First-principles data

- Ge4Se3S in P-1, I on S's site, an ordered alloy: r2SCAN+rVV10 QTAIM charge of the I atom with the defect in the +1 charge state -0.34 e
- GaSb (gallium antimonide), iodine atom occupying an antimony lattice site (I_Sb): r2SCAN+rVV10 QTAIM charge of the I atom with the defect in the +2 charge state -0.42 e, QTAIM charge of the I atom with the defect in the +1 charge state -0.41 e, QTAIM charge of the I atom with the defect in the 0 charge state -0.46 e